Calculations on N2ScY in P4/mmm, tetragonal with WC yield a lowest q = 0 optical phonon frequency ν_opt (minus sign if imaginary) of -150.3 1/cm.